{"compound": "(VO)3(AsO4)2·2H2O", "space_group": "P-1", "method": "r2SCAN+U", "volume magnetization μ_0M [T]": 0.15}